Relaxed structures from a DFT study of the aqueous cleavage of the Sc-O bond of Sc(OH)2(H2O)-OSc(OH)2(H2O) (a cluster model of Sc2O3) by HF2⁻; 3 further explicit waters

They can include metastable forms and fragments. Learned potentials proposed many of the starting structures.

An intermediate (2 F, 15 H, 10 O and 2 Sc atoms, charge -1, singlet), relaxed in B3LYP-D4 in a continuum of water:
29
pbc="F F F"
O -3.113 0.469 -0.623
Sc -0.87 0.938 -1.014
O -0.858 -0.997 -2.18
O 1.119 1.098 -1.522
O -0.667 -0.454 0.59
Sc 0.777 -1.951 1.015
O 1.088 2.018 2.158
O -0.849 2.401 0.423
O 2.261 -0.614 -0.01
F 2.348 -3.1 1.381
F -0.417 -2.891 2.266
O 0.231 -2.84 -0.751
O 1.355 -0.576 2.748
O -1.598 1.996 -2.568
H -3.287 -0.369 -0.165
H -0.406 -1.765 -1.676
H 1.525 1.965 -1.385
H 0.355 2.193 1.481
H 2.956 -1.067 -0.507
H -0.955 3.325 0.157
H 1.853 0.087 -0.642
H 1.904 2.313 1.728
H -1.044 -0.093 1.404
H -0.454 -0.969 -3.06
H 0.87 -3.393 -1.22
H 0.871 -0.724 3.575
H 1.249 0.398 2.541
H -2.537 2.127 -2.753
H -3.706 0.475 -1.391

An intermediate (2 F, 15 H, 10 O and 2 Sc atoms, charge -1, singlet), relaxed in B3LYP-D4 in a continuum of water:
29
pbc="F F F"
O -0.035 1.546 2.118
Sc 1.609 0.575 0.934
O 3.024 1.889 1.409
O -1.817 -1.781 -2.053
O -0.293 -0.829 0.472
Sc -2.314 -0.093 -0.553
O -1.077 0.973 -1.835
O 0.825 2.034 -0.569
O 1.956 -0.788 2.368
F -3.042 -1.562 0.57
F -3.999 0.326 -1.44
O -2.283 1.349 0.89
O 0.827 -2.249 -1.492
O 2.426 -0.423 -0.675
H -2.657 2.221 0.705
H 3.639 1.733 2.139
H -2.307 -2.603 -1.899
H -0.544 -1.276 1.297
H 2.633 -0.656 3.045
H 0.047 1.627 -1.13
H -0.862 -2.027 -1.987
H 0.489 2.868 -0.21
H -0.158 1.187 3.01
H 1.552 -1.559 -1.265
H -0.952 1.494 1.659
H 1.21 -3.125 -1.342
H 0.06 -1.543 -0.124
H 2.819 0.113 -1.378
H -0.776 0.579 -2.664

An intermediate (2 F, 15 H, 10 O and 2 Sc atoms, charge -1, singlet), relaxed in B3LYP-D4 in a continuum of water:
29
pbc="F F F"
O 1.626 1.881 -2.66
Sc 0.859 0.693 -1.231
O -0.985 0.435 -2.099
O 1.479 -1.193 -1.818
O 0.56 -0.182 0.689
Sc -0.937 -1.58 1.236
O -0.046 2.466 -0.151
O -0.266 -2.586 -0.584
O 0.21 -2.494 2.589
F -2.036 1.964 1.383
F -2.415 -2.864 1.423
O 2.876 1.179 -0.188
O -1.642 -0.114 2.756
O -2.339 -0.283 -0.005
H 2.49 2.309 -2.614
H -1.032 -0.239 -2.791
H 1.541 -1.38 -2.765
H -0.284 3.231 -0.695
H -0.831 2.297 0.46
H 0.441 -2.079 -1.149
H 1.078 -2.133 2.817
H -0.928 -2.934 -1.199
H 0.863 0.347 1.439
H 3.649 1.36 -0.746
H 3.179 0.551 0.487
H -1.779 0.796 2.333
H -1.06 0.01 3.521
H -1.872 -0.056 -0.878
H -2.398 0.598 0.441

The products' complex (2 F, 15 H, 10 O and 2 Sc atoms, charge -1, singlet), relaxed in B3LYP-D4 in a continuum of water:
29
pbc="F F F"
O 3.59 -0.792 -0.391
Sc 1.795 0.029 0.059
O 2.892 0.601 2.027
O 0.379 1.321 0.86
O 0.91 -0.259 -1.769
Sc -3.081 -0.625 -0.438
O 2.72 2.009 -0.726
O -4.329 -0.127 1.062
O -1.681 -1.43 1.095
F -3.873 -2.397 -0.754
F -4.001 0.302 -1.913
O -1.895 1.242 -0.247
O -1.436 -1.25 -1.829
O 0.856 -1.59 0.888
H 4.396 -0.653 0.122
H 3.608 0.014 2.318
H 0.582 2.188 1.233
H 1.068 0.369 -2.487
H -0.658 -1.51 1.005
H -4.28 0.751 1.464
H -1.86 -1.173 2.011
H 2.099 2.715 -0.968
H 3.343 1.944 -1.467
H -0.963 1.296 0.208
H -1.855 1.81 -1.03
H -0.488 -0.844 -1.818
H -1.326 -2.198 -1.995
H 1.152 -2.484 0.672
H 2.335 0.741 2.808

The reactants' complex (2 F, 15 H, 10 O and 2 Sc atoms, charge -1, singlet), relaxed in B3LYP-D4 in a continuum of water:
29
pbc="F F F"
O -1.534 1.871 -2.098
Sc -0.396 0.026 -1.949
O -1.952 -0.956 -1.169
O -0.087 0.21 -3.899
O 0.719 0.734 -0.391
Sc 0.616 0.311 1.737
O -1.252 1.43 1.716
O 0.831 -1.79 -1.977
O 1.915 1.783 2.077
F -2.022 3.045 0.006
F 1.209 -3.068 0.156
O -0.661 -1.475 1.117
O 0.316 -0.198 3.65
O 2.275 -1.168 1.453
H -1.305 2.511 -2.788
H -2.834 -0.561 -1.119
H 0.509 -0.377 -4.384
H -1.69 1.635 2.554
H -1.57 2.114 1.02
H 0.993 -2.343 -1.139
H 2.215 1.995 2.971
H 0.728 -2.412 -2.713
H 1.368 1.429 -0.578
H -0.075 -2.208 0.8
H -1.262 -1.291 0.34
H -0.335 -0.858 3.923
H -1.748 2.399 -1.237
H 1.972 -1.972 0.925
H 3.054 -0.817 0.995
